Calculated properties

beta-silicon nitride (P63/m), Ti dopant on a Si site adjacent to a C dopant on a Si site, total magnetic moment 1 μB for q = +1 and 0 μB for q = 0, metastable configuration at q = 0 by HSE06 + one-dimensional multiphonon theory (remark: from an extrapolated curve; such values missed their lab check badly, and real capture can be far faster) -> direct multiphonon hole capture cross-section at 300 K, charge state 0 8.6e-15 cm², direct multiphonon hole capture cross-section at 150 K, charge state 0 1.2e-14 cm², direct multiphonon hole capture cross-section at 450 K, charge state 0 7.2e-15 cm², hole trapping coefficient at 300 K via direct multiphonon emission, trap charge state 0 prior to capture 9.9e-08 cm³/s, activation energy of the hole capture cross section near 300 K for charge state 0 -0.01 eV
GaAs (gallium(III) arsenide), W dopant on a Ga site, N↑ − N↓ equivalent to 2 μB at q = +1 and 1 μB at q = 0 by r2SCAN + one-dimensional multiphonon theory with HSE06 coupling (remark: the spin is unsure; from an extrapolated curve; other routes probably dominate; such values missed their lab check badly, and real capture can be far faster) -> σ_n (direct multiphonon, 300 K, q = +1) 1.4e-19 cm²
alpha-aluminium oxide (R-3c), H interstitial adjacent to a F dopant on an O site, total magnetic moment 1 μB for q = -1 and 0 μB for q = -2, metastable configuration at q = -1 by HISS + one-dimensional multiphonon theory with HSE06 coupling (remark: one charge is never the lowest (negative U); it has rearranged away from the named sites; such values missed their lab check badly, and real capture can be far faster) -> σ_n (direct multiphonon, 300 K, q = -1) 1.2e-16 cm²
4H-SiC (P63mc), Ge on Si's site next to a vacancy of C, on the hexagonal site of Si and the quasi-cubic site of C, net spin 0 μB at charge +2 and 1 μB at charge +1 by DD-r2SCAN + one-dimensional multiphonon theory with HSE06 coupling (remark: the carrier changes its orbital on the way; such values missed their lab check badly, and real capture can be far faster) -> direct multiphonon hole capture cross-section at 300 K, charge state +1 3.6e-22 cm²
β-gallia (C2/m), Ga vacancy adjacent to a S dopant on an O site, with the Ga site 4-coordinated by O (⟨d⟩ = 1.84 Å) and the O site 3-coordinated by Ga (⟨d⟩ = 1.87 Å), net spin moment 0 μ_B at q = +3, 1 μ_B at q = +2 by r2SCAN + one-dimensional multiphonon theory with HSE06 coupling (remark: it has rearranged away from the named sites; the same atoms are lower as another defect; one charge is never the lowest (negative U); one vibration describes it poorly; from an extrapolated curve; such values missed their lab check badly, and real capture can be far faster) -> σ_n (direct multiphonon, 300 K, q = +3) 1.2e-14 cm²
monoclinic hafnium dioxide (P21/c), La dopant on a Hf site adjacent to a C dopant on an O site, on O bonded to 3 Hf at 2.08 Å on average, magnetization 1 μB per cell at charge +2 and 2 μB per cell at charge +1, not the lowest-energy form at charge +2 by DD-r2SCAN + one-dimensional multiphonon theory with HSE06 coupling (remark: it has rearranged away from the named sites; one charge is never the lowest (negative U); the host also self-traps holes; from an extrapolated curve; other routes probably dominate; such values missed their lab check badly, and real capture can be far faster) -> direct multiphonon hole capture cross-section at 300 K, charge state +1 3.1e-24 cm²
cubic zinc(II) sulfide, Cu dopant on a Zn site, N↑ − N↓ equivalent to 1 μB at q = 0 and 0 μB at q = -1 by HSE06 + one-dimensional multiphonon theory (remark: from an extrapolated curve; other routes probably dominate; such values missed their lab check badly, and real capture can be far faster) -> direct multiphonon hole capture cross-section at 300 K, charge state -1 7.5e-21 cm², direct multiphonon hole capture cross-section at 150 K, charge state -1 1.2e-22 cm², direct multiphonon hole capture cross-section at 450 K, charge state -1 1.9e-19 cm², hole trapping coefficient at 300 K via direct multiphonon emission, trap charge state -1 prior to capture 8.5e-14 cm³/s, activation energy of the hole capture cross section near 300 K for charge state -1 0.20 eV
hexagonal lanthanum(III) oxide, N dopant on an O site, N↑ − N↓ equivalent to 0 μB at q = +5 and 1 μB at q = +4 by DD-r2SCAN + one-dimensional multiphonon theory with HSE06 coupling (remark: an unsure charge correction; the host also self-traps holes; the repulsion is overstated; such values missed their lab check badly, and real capture can be far faster) -> direct multiphonon hole capture cross-section at 300 K, charge state +4 1.1e-22 cm²
InGaZnO4 (IGZO) (P2/m), F interstitial adjacent to a Hf dopant on an In site, cation-ordered structure, In site coordinated by 6 O, average distance 2.19 Å, total magnetic moment 1 μB for q = +1 and 0 μB for q = 0, metastable configuration for q = +1 by HSE06 + one-dimensional multiphonon theory (remark: other routes probably dominate; such values missed their lab check badly, and real capture can be far faster) -> σ_n (direct multiphonon, 300 K, q = +1) 3.3e-17 cm², σ_n (direct multiphonon, 150 K, q = +1) 1.8e-17 cm², σ_n (direct multiphonon, 450 K, q = +1) 4.2e-17 cm², direct multiphonon electron capture coefficient at 300 K for the defect in charge state +1 7.7e-10 cm³/s, E_a of the electron capture cross section around 300 K, defect initially in charge state +1 0.02 eV
MgO (magnesia), Ag dopant on a Mg site, N↑ − N↓ equivalent to 2 μB at q = +1 and 1 μB at q = 0 by HISS + one-dimensional multiphonon theory with HSE06 coupling (remark: other routes probably dominate; depends on where the coupling is taken; such values missed their lab check badly, and real capture can be far faster) -> direct multiphonon hole capture cross-section at 300 K, charge state 0 3.2e-20 cm²
wurtzite GaN (P63mc), Ca on Ga's site next to S on N's site, net spin 1 μB at charge +1 and 0 μB at charge 0 by DD-r2SCAN + one-dimensional multiphonon theory with HSE06 coupling (remark: the carrier changes its orbital on the way; from an extrapolated curve; such values missed their lab check badly, and real capture can be far faster) -> direct multiphonon hole capture cross-section at 300 K, charge state 0 3.1e-14 cm²
diamond cubic Si (Fd-3m), interstitial F next to interstitial O, net spin 0 μB at charge +1 and 1 μB at charge 0 by DD-r2SCAN + one-dimensional multiphonon theory with HSE06 coupling (remark: one charge is never the lowest (negative U); such values missed their lab check badly, and real capture can be far faster) -> direct multiphonon hole capture cross-section at 300 K, charge state 0 4.4e-18 cm²
ZnTe (zinc telluride), Te vacancy, N↑ − N↓ equivalent to 0 μB at q = +2 and 1 μB at q = +1 by r2SCAN + one-dimensional multiphonon theory with HSE06 coupling (remark: one charge is never the lowest (negative U); one vibration describes it poorly; such values missed their lab check badly, and real capture can be far faster) -> direct multiphonon hole capture cross-section at 300 K, charge state +1 5.6e-17 cm²
HfZrO4 (HZO) (Pc), O vacancy adjacent to the O vacancy, two O sites: 2 Hf + 1 Zr at d̄ = 2.11 Å, and 2 Hf + 2 Zr at d̄ = 2.19 Å, M = 1 μB (q = +3), 0 μB (q = +2), metastable at q = +3 by HISS + one-dimensional multiphonon theory with HSE06 coupling (remark: one charge is never the lowest (negative U); the pair isn't bound at some charges; from an extrapolated curve; other routes probably dominate; such values missed their lab check badly, and real capture can be far faster) -> σ_n (direct multiphonon, 300 K, q = +3) 6.6e-18 cm²